Crystal; System; Theory; Remark; Result
clean GaN(10-10) surface; "Hf atom (in C6H18HfN3; bonded to 3 N, and to 2 N of the surface) of the adsorbed product of the step Hf(NMe2)4 → Hf(NMe2)3* + NMe2*, θ = 1.01 nm⁻²"; r²SCAN ΔSCF on r²SCAN+rVV10 geometries; "its lab check passed, but had no case like this; its calibration, in a metal, may not carry over; the product may have lower forms; less sure for a transition metal in a compound"; Hf 4f7/2 BE (vs. E_vac of the adsorbate-free surface, one-point calibration to experiment) 21.29 eV
hydroxylated monoclinic HfO2 (-111) facet with 2.3 terminal OH and 2.3 μ-OH groups per nm²; "surface Hf atom (bonded to 6 O, and to O of the adsorbate; 1.5 Å below the adsorbate-free surface's top heavy atom; one of 2 alike) beside intact adsorbed acetylacetone (enol), θ = 0.76 nm⁻²"; PBEsol ΔSCF on r²SCAN+rVV10 geometries; "its lab check passed, but had no case like this; its calibration, in a metal, may not carry over; at best metastable, as a reacted form is lower; a bond of the surface opens; less sure for a transition metal in a compound"; Hf 4f7/2 BE (vs. E_vac of the adsorbate-free surface, one-point calibration to experiment) 21.00 eV
α-cristobalite SiO2 (101) with silanol number αOH = 4.9 nm⁻² (single silanols); "Hf atom (in C6H19GaHfN3O2; bonded to O and 3 N) of the adsorbed product of the step Ga-O-H* + Hf(NMe2)4 → Ga-O-Hf(NMe2)3* + HNMe2 (earlier: GaMe3 binds at O-H and loses Me as CH4, then H2O replaces the grafted group's Me with OH, releasing CH4 (twice)), θ = 0.61 nm⁻²"; PBEsol ΔSCF on r²SCAN+rVV10 geometries; "its lab check passed, but had no case like this; its calibration, in a metal, may not carry over; the product may have lower forms; less sure for a transition metal in a compound"; Hf 4f7/2 BE (vs. E_vac of the adsorbate-free surface, one-point calibration to experiment) 20.53 eV
Mo(110), with half a layer of O in threefold hollows (2×1); Hf atom (bonded to 4 O, and to 2 O of the surface) of intact adsorbed Hf(OMe)4, coverage 0.89 per nm²; RPBE ΔSCF on r²SCAN+rVV10 geometries; "its lab check passed, but had no case like this; its calibration, in a metal, may not carry over; less sure for a transition metal in a compound"; Hf 4f7/2 BE (vs. EF, one-point calibration to experiment) 16.09 eV
AlN(0001) with H2O adsorbed on a quarter of the first-layer Al atoms and OH on all the others; "Hf atom (in Cl3Hf; bonded to 3 Cl, and to 3 O of the surface) of reacted HfCl4 (split into Cl3Hf (on O) and Cl (with no bond to the surface)), θ = 1.00 nm⁻²"; r²SCAN ΔSCF on r²SCAN+rVV10 geometries; "its lab check passed, but had no case like this; the slab has an unscreened polarization field; the surface is metastable, as it has a lower form; the slab's own field lowers the top's lines by roughly 0.55 eV against the substrate's; its calibration, in a metal, may not carry over; other products may be lower; less sure for a transition metal in a compound"; Hf 4f7/2 BE (vs. E_vac of the adsorbate-free surface, one-point calibration to experiment) 21.96 eV
bare W(110); "Hf atom (in C10H9ClHf; bonded to 10 C and Cl, and to 3 W of the surface) of reacted HfCp2Cl2 (split into C10H9ClHf (on W), H (on W) and Cl (on W)), coverage 0.88 per nm²"; r²SCAN ΔSCF on r²SCAN+rVV10 geometries; "its lab check passed, but had no case like this; its calibration, in a metal, may not carry over; other products may be lower; less sure for a transition metal in a compound"; Hf 4f7/2 BE (vs. EF, one-point calibration to experiment) 15.46 eV
Si3N4 (amorphous, 4.3 NH2 + 4.3 NH per nm²); "Hf atom (in Cl3Hf; bonded to 3 Cl, and to 3 N of the surface) of the adsorbed product of the step N-H* + HfCl4 → N-HfCl3* + HCl, θ = 0.86 nm⁻²"; r²SCAN ΔSCF on r²SCAN+rVV10 geometries; "its lab check passed, but had no case like this; one small patch, and a learned potential made the glass; the surface is metastable, as it has a lower form; its calibration, in a metal, may not carry over; the product may have lower forms; less sure, as electrons probably drifted into a level that the hole pulls down; less sure for a transition metal in a compound"; Hf 4f7/2 BE (vs. E_vac of the adsorbate-free surface, one-point calibration to experiment) 20.84 eV
Si(100)-(2×1) with two Cl atoms per dimer, one at each end; "Hf atom (in C4H12HfO4; bonded to 4 O, and to 2 Cl of the surface) of reacted Hf(OMe)4 (turned into C4H12Cl2HfO4 (with Cl2 from the slab, on Si)), θ = 0.85 nm⁻²"; HSE06 ΔSCF on r²SCAN+rVV10 geometries; "its lab check passed, but had no case like this; its calibration, in a metal, may not carry over; other products may be lower; less sure for a transition metal in a compound"; Hf 4f7/2 BE (vs. E_vac of the adsorbate-free surface, one-point calibration to experiment) 21.88 eV
bare amorphous InGaZnO4; Hf atom (bonded to 4 N, and to 2 O of the surface) of intact adsorbed Hf(NMe2)4, coverage 0.86 per nm²; HSE06 ΔSCF on r²SCAN+rVV10 geometries; "its lab check passed, but had no case like this; one small patch, and a learned potential made the glass; partly dissociated, with a bond stretched by over 18%; its calibration, in a metal, may not carry over; less sure for a transition metal in a compound"; Hf 4f7/2 BE (vs. E_vac of the adsorbate-free surface, one-point calibration to experiment) 22.36 eV
hydroxylated anatase TiO2(001), with 4.7 terminal OH per nm²; "Hf atom (in C8H25HfN4; bonded to 4 N, and to 2 O of the surface) of reacted Hf(NMe2)4 (turned into C8H25HfN4 (with H from the slab, on O and Ti)), coverage 0.78 per nm²"; r²SCAN ΔSCF on r²SCAN+rVV10 geometries; "its lab check passed, but had no case like this; the real surface's full reconstruction is left out; its calibration, in a metal, may not carry over; other products may be lower; less sure for a transition metal in a compound"; Hf 4f7/2 BE (vs. E_vac of the adsorbate-free surface, one-point calibration to experiment) 21.40 eV
clean (111) surface of copper; Hf atom (bonded to 4 F, and to 2 Cu of the surface) of intact adsorbed HfF4, θ = 1.14 nm⁻²; RPBE ΔSCF on r²SCAN+rVV10 geometries; "its lab check passed, but had no case like this; its calibration, in a metal, may not carry over; less sure for a transition metal in a compound"; Hf 4f7/2 BE (vs. EF, one-point calibration to experiment) 16.40 eV
monoclinic ZrO2(-111) hydroxylated to 4.5 bridged OH groups/nm²; "Hf atom (in C12H33HfN4; bonded to 4 N, and to 2 O of the surface) of reacted Hf(NEtMe)4 (turned into C12H33HfN4 (with H from the slab, on O and Zr)), θ = 0.75 nm⁻²"; r²SCAN ΔSCF on r²SCAN+rVV10 geometries; "its lab check passed, but had no case like this; its calibration, in a metal, may not carry over; other products may be lower; less sure for a transition metal in a compound"; Hf 4f7/2 BE (vs. E_vac of the adsorbate-free surface, one-point calibration to experiment) 20.69 eV
gaseous tetraethoxohafnium (Hf(OEt)4); Hf atom (bonded to 4 O), isolated molecular species; PBEsol ΔSCF on r²SCAN+rVV10 geometries; "its lab check passed, but lacked some of these elements; its calibration, in a metal, may not carry over; less sure for a transition metal in a compound"; Hf 4f7/2 CEBE (vs. vacuum, calibrated to one measured line) 21.03 eV